CsRbKSb [F-43m]; DFT (PBEsol); formation energy per atom -0.40 eV atom⁻¹